TaNbP2 in Imm2, Imm2 order with 33% unlike pairs by r²SCAN+rVV10 (remark: doubtful: it includes the strain energy of another functional's geometry) -> energy relative to the Imm2 order with 17% unlike pairs -0.309 meV/atom